First-principles data

## HfSi2 [P6_222]
r2SCAN+rVV10 results
energy of formation: -0.49 eV/atom